[GGA-PBE] Au₃Sn (space group P-6m2): density of states within about 0.2 eV of the Fermi energy = 0.315 states/eV per atom, avg. Fermi velocity vF = 11.40 10⁵ m/s